1. CaBe2P2 (P-3m1): r2SCAN meta-GGA net moment 0.00 μB/atom